First-principles data

crystal	system	functional	nuclear quadrupole coupling constant (NQCC) of gallium-69 [MHz]	site spin magnetisation (Voronoi-cell integration) [electrons]
alpha-gallium nitride	calcium incorporated on the gallium sublattice adjacent to an interstitial fluorine atom, charge -1, spin 1/2, about C1 symmetry, nucleus: Ga with 4 N at 1.95 to 2.04 Å and 1 F at 2.00 Å, 2.04 Å from the atom with the most spin	r2SCAN on HSE06 geometries	22.5	-0.006
beta-gallium oxide	calcium incorporated on the gallium sublattice adjacent to chlorine incorporated on the oxygen sublattice, charge +2, spin 1, on the Ga site with 4 O at a mean 1.84 Å and the O site with 3 Ga at a mean 1.91 Å, about C1 symmetry, nucleus: Ga with 4 O at 1.81 to 1.89 Å, 1.89 Å from the atom with the most spin	DD-PBE0 on HSE06 geometries	35.4	-0.005